Computed values

Sr₄SbTe₃ [Pm-3m, cubic], lead replacing antimony (Pb_Sb), 1 in 4 | BEEF-vdW | substitutional energy 1.04 eV